reaction Cu(dmap)2* → Cu(CH3N(CH3)CH2CH(CH2)O)(dmap)* + H* on Al-terminated θ-CuAl2(001) precovered with 21.9 Cu per nm², 1.83 nm² cell, dmap: 1-dimethylamino-2-propoxide
functional: rev-vdW-DF2
remark: the layer has a lower arrangement that the search missed; the surface itself rearranges; the layer is metastable
imaginary frequency of the transition state (magnitude, rigid slab): 975 cm⁻¹
net Bader charge of the adsorbate at the transition state: -0.90 e

4H-carborundum (P6_3mc), Ag replacing Si, 4H polytype, charge 0, spin 3/2, on the hexagonal site of Si, about C3v symmetry, nucleus: C with 3 Si at 1.85 Å and 1 Ag at 2.15 Å, 2.15 Å from the atom with the most spin, mean of 4 alike
functional: HSE06
A(¹³C) principal value (smallest in magnitude): 2.04 MHz
¹³C hyperfine tensor eigenvalue with the second-largest absolute value: 2.25 MHz
¹³C hyperfine tensor eigenvalue with the largest absolute value: 41.2 MHz
core contribution to A_iso(¹³C): -16.5 MHz

amorphous InGaO_x (In/Ga = 1/5), O atom (bonded to 3 Ga at 1.90 to 2.10 Å), quenched sample no. 5, free of defects
functional: r2SCAN with semicore states
remark: such values missed their lab check; a learned potential made the glass
C_Q (e²qQ/h) of ¹⁷O: -3.34 MHz

near-surface F out-diffusion in Rh(110), 1.6 F atoms/nm², from the most stable subsurface site within 2.15 Å of the surface to the most stable surface site
functional: BEEF-vdW on rescaled rev-vdW-DF2 geometries
remark: not checked against measurements; a host atom moved far off its site; the saddle leads to a state with a displaced host atom
ZPE-uncorrected overall barrier: 0.31 eV

gallium(III) phosphide (GaP), defect pair of a missing P atom and an interstitial H atom, charge 0, atom: P with 4 Ga at 2.37 to 2.41 Å, 3.7 Å from the defect
functional: r2SCAN
remark: the vacancy's electrons may be shared out unevenly
net Bader charge on P in the ground state: -0.80 e
Bader charge difference Δq of P (defective minus pristine crystal): 0.00 e

reaction Si2H6* → SiH3SiH2* + H* on Ni-terminated δ-Ni2Si(100) (axes b < a < c) precovered with 2.9 PF3 per nm², 1.05 nm² surface supercell
functional: harmonic transition-state theory on RPBE//rev-vdW-DF2
remark: the layer rearranges into a higher form than its reference, and a lower one may exist
log10(k_rev/s⁻¹) at 300 °C, per site at unit coverages: 11.6
log10(s_r) at 300 °C, with s_r the reactive sticking coefficient without blocking by the layer: 0.0

HfZrO4 (Pc), C on O's site next to Y on Hf's site, polar orthorhombic phase, Hf and Zr in alternate (001) planes, charge 0, spin 1/2, on the O site with 2 Hf and 2 Zr at a mean 2.19 Å, about C1 symmetry, nucleus: O with 2 Zr at 1.99 to 2.15 Å and 1 Y at 2.25 Å, 2.62 Å from the atom with the most spin
functional: HSE06
remark: this charge is never the stable one; the sign means little, as η is near 1
nuclear quadrupole coupling constant of ¹⁷O: 1.11 MHz
EFG asymmetry (V_xx − V_yy)/V_zz: 0.99

V_O defect in the interface region of a-La2O3 on a-SiO2, a-La2O3 side, 4.1 Å from interface 1, site with 4 La nearest neighbors
functional: HISS
remark: one site in one model; a nearby site is lower; a lower state of another sort isn't counted; not converged with the cell's size; a lower structure may be missing; the same calculation in HSE06 missed its lab check
effective correlation energy U for defect charge q = +1: 0.93 eV